Computed values

(101)-oriented α-cristobalite SiO<sub>2</sub> with a single-silanol surface concentration of 4.9 × 10¹⁴ cm⁻², adsorbed product of the step O-SiMe3* + Al2Me6 → O-Al2Me5* + SiMe4 (earlier: SiMe3(NMe2) binds at O-H and loses NMe2 as HNMe2), areal coverage of 0.61 per square nanometer; r2SCAN on r2SCAN+rVV10 geometries (remark: the product may have lower forms); adsorbate-induced vacuum level shift relative to the adsorbate-free surface -0.16 eV